DD-PBE0 on HSE06 geometries gives Sc_Si in 4H-carborundum (space group P63mc, #186) (4H polytype, charge 0, spin 1/2, on the quasi-cubic site of Si, about Cs symmetry, nucleus: Si with 4 C at 1.86 to 1.89 Å, 4.5 Å from the atom with the most spin, mean of 2 alike) a spin density integrated over the atom's Voronoi cell of 0.009 electrons.

PBEsol on HSE06 geometries gives Zn_Zr in m-zirconium(IV) oxide (charge -1, spin 1/2, about C1 symmetry, nucleus: Zr with 7 O at 2.06 to 2.28 Å, 2.13 Å from the atom with the most spin) (remark: this charge is never the stable one; the isotropic part is numerically unsure by about 3 MHz; the isotropic part lacks core polarization) a ⁹¹Zr Fermi contact term A_iso of 8.15 MHz.

r2SCAN gives the (Ti_Mg–Va_Mg) defect complex in MgO (magnesium monoxide) (minimum-energy configuration at every charge state) (remark: not checked against measurements) a P_min (q = 0), lowest principal value of the elastic dipole tensor P_ij (P > 0 for expansion) of -0.5 eV, a middle principal value of the elastic dipole tensor P_ij at q = 0 (positive = expands the crystal) of 0.9 eV and a P_1 in the 0 charge state (elastic dipole principal values ordered P_1 ≥ P_2 ≥ P_3, positive for dilatation of the crystal) of 2.2 eV.

r2SCAN gives H on Se's site in MgZn7Se8 (space group F-43m) (an ordered alloy, on the 16e site with 3 Zn + 1 Mg neighbours at a mean 2.47 Å) a distance between H and its nearest neighbor Zn in the +1 charge state of 1.69 Å, a displacement of H from the lattice site in charge state +1 of 0.76 Å, a distance between H and its nearest neighbor Zn in the -1 charge state of 1.59 Å and a displacement of H from the lattice site in charge state -1 of 1.28 Å.

B2GP-PLYP-D3(BJ)//ωB97X-D3(BJ) gives gaseous MoCp(CO) (name: carbonyl(cyclopentadienyl)molybdenum) (remark: not checked against measurements; a ground state's spin is unsure; spin-contaminated; this method's vertical and adiabatic electronic energies are in an impossible order, so at least one is poor) an electron affinity (vertical) of 0.69 eV.

r²SCAN molecular dynamics predicts that a recoiling Sb atom in AlSb (space group F-43m) (bonded to 4 Al, 144-atom cell at 0 K, kicked along [0.32 -0.48 1], 26° from pointing at a bonded neighbour, on a line that passes 1.2 Å from the Al atom 2.4 Å ahead, one trajectory after a recoil of 14.3 eV) has an instantaneous KE of the primary recoil (t = 7.58 fs) of 13.61 eV, an instantaneous KE of the primary recoil (t = 10 fs) of 13.07 eV, an instantaneous KE of the primary recoil (t = 15.01 fs) of 11.46 eV, an instantaneous KE of the primary recoil (t = 23.33 fs) of 8.38 eV, an instantaneous KE of the primary recoil (t = 35.27 fs) of 5.83 eV and an instantaneous KE of the primary recoil (t = 50.4 fs) of 4.20 eV.

LAK on r²SCAN geometries predicts that a Ga atom (bonded to 5 O; 3.53 Å from the defect) at an O vacancy holding one H (charge +1; as H on metal; the missing O was bonded to 1 In, 2 Ga and 1 Zn; nearest metals Ga at 1.8 Å, Zn at 2.1 Å, Ga at 2.3 Å, In at 2.4 Å and Ga at 3.5 Å) in amorphous InGaZnO_x (In/Ga/Zn molar ratio 1/4/1) (remark: such values missed their lab check; a learned potential made the glass) has a nuclear quadrupole coupling constant C_Q of ⁷¹Ga of 11.5 MHz.

r2SCAN gives defect complex of an oxygen vacancy and an added fluorine atom near the a-ZrO2/a-Al2O3 heterointerface (depth in a-ZrO2 = 1.8 Å, relative to interface 1) (remark: one site in one model; not checked against measurements) a F binding energy at fixed charge state q = +1 (free-atom reference, positive = bound) of 6.57 eV and a binding energy of F relative to a free F atom (positive if bound), Fermi level at the CBM of amorphous ZrO2 of 6.36 eV.

rev-vdW-DF2 gives the reaction Cu(hfac)(cod)* → Cu(cyclo[CCH2CH2CHCHCH2CH2CH])(hfac)* + H* on Al-terminated θ-CuAl2(001) precovered with 1.6 hfac per nm² (1.83 nm² cell, cod: 1,5-cyclooctadiene, hfac: hexafluoroacetylacetonate) (remark: this method missed its lab check on clean surfaces' barriers; the surface itself rearranges; the layer rearranges into a higher form than its reference, and a lower one may exist; an adsorbed state may be short-lived; it may split as it lands; the barrier may be far too high, as the path may not begin at the reactant's lowest pose) an activation energy from the adsorbed reactant of 1.67 eV.

r²SCAN+rVV10 gives a Si dangling bond (backed by two O and one Si) near the interface of SiO2 on Si0.75Ge0.25(110) strained to Si (1.4 Å into the amorphous SiO2 from interface 1, total charge 0, reaction: Si-Cl + H2O → Si-OH + HCl) (remark: one path at one site in one model; a higher saddle may be missing; not checked against measurements) an energy of the activated complex (ref. charge-neutral passivated site alone and free H2O) of 0.55 eV.

rev-vdW-DF2 on r²SCAN+rVV10 geometries gives the reaction Zn-O + H2 → Zn-H + H-O of one molecule with one Zn-O bond in a-Zn2SiO4 (at the bond with the lowest TS energy found) (remark: barely checked against measurements; a learned potential made the glass; probably about 0.2 eV too low, to judge by coupled cluster on molecules; the search is unsure in glasses with a metal; reducing the cations instead may be far more favourable; the attacked bond doesn't fully break; a higher saddle may lie on the way) a reaction barrier measured from the molecule's most stable state beside the bond of 0.27 eV.

r²SCAN+rVV10 predicts that the polar o-phase of Hf0.5Zr0.5O2 (Pca2₁) (film constrained in plane to the (101) net of the polar phase, biaxially strained by +1%, own lowest-energy orientation, alloy modeled by one Hf16Zr16O64 SQS) has an average Bader charge of Hf of 2.73 e, an average Bader charge of Zr of 2.69 e and an average Bader charge of O of -1.36 e.

r²SCAN+rVV10//rev-vdW-DF2 predicts that CH3CHCH2N(CH3)CH3(ads) → CH3N(CH3)CH2CHCH2(ads) + H(ads) on NiSi(010) (Ni/Si termination, b < a < c) (remark: not checked against measurements) has a reaction energy for separately adsorbed reactants and products of -0.54 eV.

DD-PBE0 on HSE06 geometries gives a technetium-for-gallium substitution in InGaZnO₄ (IGZO) (space group P2/m, monoclinic) (Ga and Zn ordered in rows, charge +1, spin 3/2, about Cs symmetry, nucleus: Tc with 5 O at 1.89 to 2.09 Å, part of the defect and with the most spin) (remark: not checked against measurements) a ⁹⁹Tc nuclear quadrupole coupling constant (NQCC), eQV_zz/h of -53.4 MHz.

r2SCAN predicts that the (Zn_In–Zn_In) defect complex in bixbyite diindium trioxide (space group Ia-3, #206) (charge 0, on the In site with 6 O at 2.13 to 2.23 Å, atom: In with 5 O at 2.10 to 2.20 Å, 3.5 Å from the defect) has an In Bader charge q (ground state) of 1.89 e and a shift in the QTAIM atomic charge of In from its value in the defect-free crystal of -0.05 e.

ωB97M-V//ωB97X-D3(BJ) gives the reactant complex of the gas-phase addition MoOCl4 + SiH3N(CH3)2 → Mo(N(CH3)2)(SiH3O)Cl4 (spin singlet) (remark: not checked against measurements) an enthalpy relative to the separated reactants at 298 K of -33.8 kJ/mol.

r²SCAN+rVV10 predicts that a C atom (bonded to H, C and N; one of 2 alike) of intact adsorbed pyridine on bare Si(111), with adatoms and rest atoms (2×2) (adsorbate coverage of 0.65 per nm²) (remark: the real surface's full reconstruction is left out) has a C–H bond length of 1.08 Å, a C–C bond length of 1.34 Å, a C–N bond length of 1.41 Å and a Δz above the uppermost heavy atom of the adsorbate-free surface of 1.2 Å.

PBEsol on r²SCAN+rVV10 geometries gives the 8-formula-unit perovskite SrHfO3 cell containing 1 In in place of Hf and 1 H on interstitial sites (most favorable arrangement found, cell and ions relaxed, space group P1, referred to pseudo-cubic axes a ≤ b ≤ c) (remark: not checked against measurements) a mean Z*_aa(In) of 3.62 e, an average Born effective charge of In along the b axis of 3.68 e, a mean In Born charge Z* parallel to the c axis of 3.36 e, a mean Z*_aa(O) of -2.66 e, an average Born effective charge of O along the b axis of -2.65 e and a mean O Born charge Z* parallel to the c axis of -2.62 e.

LAK on r²SCAN geometries gives GaAs (F-43m) at 6.25% Y occupancy of the Ga site (1.4×10²¹ Y atoms per cm³) (periodic charge-neutral doping, pristine r2SCAN lattice constants, SOC not included) (remark: the same calculation in HSE06 missed its lab check) a calculated doping-induced change in the separation of the host-like conduction and valence band edges of 0.195 eV.

RPBE on rescaled rev-vdW-DF2 geometries gives Ru(10-11) with one Ru atom 2.3 Å below the surface replaced by Cu (remark: the same calculation in rev-vdW-DF2 missed its lab check on pure metals) a formation energy of substitutional Cu on the Ru site (referenced to the elemental solids) of 1.07 eV and a solute segregation energy (zero at the corresponding site 4.4 Å deep, negative where this site is more stable) of 0.24 eV.

r2SCAN predicts that an In atom (bonded to 6 O; 3.30 Å from the defect) at interstitial H (charge -1; as a hydroxyl; nearest metals Ga at 2.3 Å, In at 2.7 Å, In at 2.8 Å, In at 2.9 Å and In at 3.1 Å) in amorphous In-Ga oxide (In:Ga = 3:1) (remark: not checked against measurements; a learned potential made the glass; metals trap two of the electrons, and in HSE06 such forms are almost never as stable as charge +1; includes a lasting rearrangement of the glass; without the cell's charged background, about 0.2 eV higher per unit of positive charge; with the core hole its sign may differ) has an initial-state In 1s core-level binding energy shift relative to the In average in the defect-free film of -0.04 eV and a change in the atom's initial-state In 1s binding energy on introducing the defect of -0.06 eV.

r²SCAN+rVV10//rev-vdW-DF2 gives the reaction 5 MoCl5(g) + 34/3 SiH3CH3(g) → Mo5Si3(s) + 25/3 SiCl3CH3(g) + 31/2 H2(g) + 3 CH4(g) (remark: this method missed its lab check, putting depositions too far uphill) an electronic energy change of the reaction, ΔE of -23.65 eV, a reaction free energy ΔG(T = 200 °C, p_i = 1 bar for each gas) of -28.23 eV, a reaction free energy ΔG(T = 300 °C, p_i = 1 bar for each gas) of -29.10 eV and a reaction free energy ΔG(T = 400 °C, p_i = 1 bar for each gas) of -30.01 eV.

ωB97X-D3(BJ) predicts that gaseous Cr(CO)4(PF3)⁻ (doublet, anion of: tetracarbonyl(trifluorophosphine)chromium) has a net atomic charge of chromium in the Hirshfeld scheme of 0.08 e, a Hirshfeld charge per carbonyl ligand of -0.22 e, a Hirshfeld charge of the trifluorophosphine ligand of -0.24 e, a Hirshfeld spin population on the Cr atom of 0.41, a Hirshfeld-integrated spin density on each CO fragment of 0.15 and a Hirshfeld spin population of the PF3 ligand of -0.01.

r2SCAN gives an O atom (bonded to 3 In; 3.69 Å from the defect) at an O vacancy holding one H (charge +1; as H on metal; the missing O was bonded to 2 In, 1 Ga and 1 Zn; nearest metals Ga at 1.9 Å, Zn at 2.1 Å, In at 2.3 Å, In at 2.7 Å and In at 3.2 Å) in amorphous InGaZnO_x (In/Ga/Zn molar ratio 3/2/1) (remark: such values missed their lab check; a learned potential made the glass) a ¹⁷O quadrupole coupling constant (C_Q) of 5.16 MHz and an asymmetry parameter η of the electric field gradient tensor of 0.45.

ωB97M-V//ωB97X-D3(BJ) predicts that gaseous ScCl2(NEt2) (name: dichloro(diethylamido)scandium) has a ΔE for cation relaxation from the neutral equilibrium structure of -0.51 eV and a change in anion energy upon geometry optimization from the neutral structure of -0.79 eV.

r²SCAN ΔSCF on r²SCAN+rVV10 geometries predicts that a Cl atom (in Cl4Hf; bonded to Hf, and to Zn of the surface) of reacted HfCl4 (turned into Cl4H2HfS (with H2S from the slab, on S and Zn)) on zinc-blende ZnS(110) with as many H2S as top-layer Zn, one in three dissociated to SH and H (adsorbate coverage of 0.82 per nm²) (remark: its lab check passed, but had no case like this; the surface is metastable, as it has a lower form; other products may be lower) has a Cl 2p3/2 core-level binding energy (CLBE, from the surface's pre-adsorption vacuum level, aligned to one measured peak) of 203.62 eV.

r²SCAN+rVV10 predicts that one Pb atom on free-standing graphene with a six-atom hole (one ring) whose 6 rim atoms each carry one F (where it lands) has a Bader charge on the Pb atom of 0.86 e, a Hirshfeld magnetic moment of Pb of 0.00 μB, a net spin moment of 0.0 μB and a shortest Pb-C distance of 2.41 Å.

r²SCAN on r²SCAN+rVV10 geometries gives a Si atom (bonded to 3 H and N) of intact adsorbed SiH3(NMe2) on Ir(111) slab with a p(2×2) array of O adatoms in threefold fcc positions (¼ monolayer) (adsorbate coverage of 0.98 per nm²) (remark: at best metastable, as a reacted form is lower) a ground-state QTAIM charge of Si of 2.69 e, a QTAIM charge of Si in the presence of the core hole, including the hole's charge of 1.86 e and a Bader electron gain ΔN of the adsorbate in response to core ionization (overestimates the transferred charge) of 0.43.

B3LYP-D4/C-PCM predicts that the intermediate in the aqueous cleavage of the B-O bond of B(OH)F-OSi(OH)3 (a cluster model of borosilicate glass) by H2F3⁻ (3 further explicit waters, etchant at 1 mol/L, associative path; at this point: adduct) has a distance between the central B and the leaving O of 1.435 Å.

r2SCAN gives Va_O in θ-aluminum(III) oxide (space group C2/m, #12) (3-fold Al-coordinated O site, mean distance 1.79 Å, total magnetic moment 1 μB for q = +1 and 0 μB for q = 0, metastable configuration for q = +1) (remark: one charge is never the lowest (negative U); such barriers missed their lab check, and real ones can be far lower) an E_b,n (classical, CC diagram, q = +1 before capture) of 0.76 eV, a Marcus barrier for electron capture in charge state +1 of 0.76 eV and a nonradiative hole capture barrier in the Marcus approximation, charge state 0 before capture of 0.03 eV.

HSE06 predicts that Sr_Ga in β-gallium sesquioxide (at the Ga site with 6 O neighbors (average distance 2.00 Å), spin moment 1 μB in the +2 charge state and 2 μB in the +1 charge state) (remark: the same atoms are lower as another defect; the spin is unsure; may be a broken-symmetry spin state) has an ε(+2/+1) − E_v of 0.38 eV and an E_c − ε(+2/+1) of 3.83 eV.

RPBE on r²SCAN+rVV10 geometries predicts that the TiN/o-Hf0.5Zr0.5O2/TiN stack in short circuit ((001)-oriented Pca2_1 film, Ti-terminated (111) electrodes) (8 cation planes thick, ordered alloy, rock-salt TiN strained to fit the film, single domain, polarization counted from cubic fluorite, with Ga in place of all the outermost cations and 1/2 O removed for each outermost cation at its top interface) (remark: not checked against measurements; an interface reacted) has an interface-averaged electron Schottky barrier in the up-polarized state minus that in the down-polarized state of 0.03 eV and an excess energy of the P↑ state over the P↓ state of -0.81 J/m^2.